trigonal Au6Ca2Ga [P-3m1]
functional: r2SCAN meta-GGA
V/N: 20 A^3/atom

rhombohedral Al7Ca6 [R-3m]
functional: r2SCAN meta-GGA
V/N: 24 A^3/atom

hexagonal CuGa2Mg5 [P6_3/mmc]
functional: r2SCAN meta-GGA
V/N: 20 A^3/atom

orthorhombic FeSi2Zr2 [Immm]
functional: r2SCAN meta-GGA
V/N: 16 A^3/atom

orthorhombic CuO6PdRh2 [Cmmm]
functional: r2SCAN meta-GGA
V/N: 11 A^3/atom

Ca2SnTe4 [Pnma]
functional: r2SCAN+rVV10
V/N: 37 A^3/atom

Y2CoGa [P4/mmm]
functional: r2SCAN meta-GGA
V/N: 21 A^3/atom

YAu2Al [P63/mmc]
functional: r2SCAN meta-GGA
V/N: 20 A^3/atom

hexagonal AuHf3Pt2Zn3 [P-62m]
functional: r2SCAN meta-GGA
V/N: 17 A^3/atom

ZrRuI6 [P31m]
functional: r2SCAN+rVV10
V/N: 36 A^3/atom

WMoCr [P3m1]
functional: r2SCAN meta-GGA
V/N: 14 A^3/atom

rhombohedral BaIrNiZn [R3m]
functional: r2SCAN meta-GGA
V/N: 22 A^3/atom

trigonal CrGaNV [P-3m1]
functional: r2SCAN meta-GGA
V/N: 12 A^3/atom

trigonal Ba3O9PaPd2 [P-3m1]
functional: r2SCAN meta-GGA
V/N: 15 A^3/atom

monoclinic C11H15N3O6S [P2_1]
functional: r2SCAN+rVV10
V/N: 9 A^3/atom

tetragonal Fe4IrNi15 [P4/mmm]
functional: r2SCAN meta-GGA
V/N: 11 A^3/atom